Calculated properties

SrPdAuSn2 [P4/nmm]
functional: DFT-r2SCAN
average Bader charge of Sr: 1.43 e
average Bader charge of Pd: -0.99 e
average Bader charge of Au: -0.88 e
average Bader charge of Sn: 0.22 e

Mo2Rh9Zn [P4/mmm]
functional: DFT-r2SCAN
average Bader charge of Mo: 1.07 e
average Bader charge of Rh: -0.29 e
average Bader charge of Zn: 0.49 e

Sc$_{2}$Co$_{5}$Zn$_{5}$ [Pmmm]
functional: DFT-r2SCAN
average Bader charge of Sc: 1.60 e
average Bader charge of Co: -0.37 e
average Bader charge of Zn: -0.27 e

beta-Li$_{3}$TiF$_{6}$
functional: r²SCAN+U
average Bader charge of Li: 0.92 e
average Bader charge of Ti: 2.21 e
average Bader charge of F: -0.83 e

Ba3Ga2N4 [C2/c]
functional: DFT-r2SCAN
average Bader charge of Ba: 1.37 e
average Bader charge of Ga: 1.42 e
average Bader charge of N: -1.73 e

SrSc$_{2}$F$_{8}$ [C2/m]
functional: DFT-r2SCAN
average Bader charge of Sr: 1.76 e
average Bader charge of Sc: 2.28 e
average Bader charge of F: -0.79 e

FeNi$_{9}$Ga$_{2}$ [P4/mmm]
functional: DFT-r2SCAN
average Bader charge of Fe: 0.53 e
average Bader charge of Ni: -0.16 e
average Bader charge of Ga: 0.45 e

Ca$_{4}$In$_{2}$Sn$_{5}$ [P2/m]
functional: DFT-r2SCAN
average Bader charge of Ca: 1.31 e
average Bader charge of In: -0.65 e
average Bader charge of Sn: -0.79 e

Sr6RhAg2 [P21/c]
functional: DFT-r2SCAN
average Bader charge of Sr: 1.04 e
average Bader charge of Rh: -2.38 e
average Bader charge of Ag: -1.92 e

CaYZn2Al2 [P-3m1]
functional: DFT-r2SCAN
average Bader charge of Ca: 1.38 e
average Bader charge of Y: 1.50 e
average Bader charge of Zn: -1.36 e
average Bader charge of Al: -0.08 e

Y$_{2}$Ni$_{4}$Zn$_{5}$ [Fmmm]
functional: DFT-r2SCAN
average Bader charge of Y: 1.70 e
average Bader charge of Ni: -0.64 e
average Bader charge of Zn: -0.17 e

Sc$_{3}$ZrBi$_{2}$ [P-4m2]
functional: DFT-r2SCAN
average Bader charge of Sc: 1.28 e
average Bader charge of Zr: 0.00 e
average Bader charge of Bi: -1.92 e

CaRu$_{2}$C$_{2}$ [I4/mmm]
functional: DFT-r2SCAN
average Bader charge of Ca: 1.42 e
average Bader charge of Ru: 0.26 e
average Bader charge of C: -0.97 e

ScZr$_{2}$TiN$_{4}$ [P2/m]
functional: DFT-r2SCAN
average Bader charge of Sc: 1.79 e
average Bader charge of Zr: 2.04 e
average Bader charge of Ti: 1.82 e
average Bader charge of N: -1.92 e

La$_{3}$RhGe$_{2}$ [Pnma]
functional: DFT-r2SCAN
average Bader charge of La: 1.35 e
average Bader charge of Rh: -1.14 e
average Bader charge of Ge: -1.46 e

CsH$_{2}$I$_{3}$ [P-1]
functional: r²SCAN+rVV10
average Bader charge of Cs: 0.84 e
average Bader charge of H: 0.04 e
average Bader charge of I: -0.31 e

RbNa$_{2}$VS$_{4}$ [I-42m]
functional: r²SCAN+rVV10
average Bader charge of Rb: 0.82 e
average Bader charge of Na: 0.86 e
average Bader charge of V: 1.66 e
average Bader charge of S: -1.05 e

Mn3TiO6 [P1]
functional: r²SCAN+U
average Bader charge of Mn: 1.74 e
average Bader charge of Ti: 2.37 e
average Bader charge of O: -1.26 e

C9H11N3O2S [Cc]
functional: r²SCAN+rVV10
average Bader charge of C: 0.32 e
average Bader charge of H: 0.24 e
average Bader charge of O: -1.21 e
average Bader charge of N: -1.01 e
average Bader charge of S: -0.12 e

LiBeN [P21/c]
functional: DFT-r2SCAN
average Bader charge of Li: 0.87 e
average Bader charge of Be: 1.70 e
average Bader charge of N: -2.57 e

K$_{4}$CaCl$_{6}$ [R-3c]
functional: r²SCAN+rVV10
average Bader charge of K: 0.86 e
average Bader charge of Ca: 1.56 e
average Bader charge of Cl: -0.84 e

Mg$_{5}$Rh$_{2}$ [R-3m]
functional: DFT-r2SCAN
average Bader charge of Mg: 1.48 e
average Bader charge of Rh: -3.69 e

lüneburgite (Mg$_{3}$[BPO$_{4}$(OH)$_{3}$]$_{2}$·6H$_{2}$O)
functional: r²SCAN+rVV10
average Bader charge of Mg: 1.78 e
average Bader charge of H: 0.63 e
average Bader charge of B: 2.45 e
average Bader charge of P: 3.88 e
average Bader charge of O: -1.47 e

tetragonal Pb2In2KRb [P4mm]
functional: DFT-r2SCAN
average Bader charge of Rb: 0.70 e
average Bader charge of K: 0.74 e
average Bader charge of In: -0.02 e
average Bader charge of Pb: -0.70 e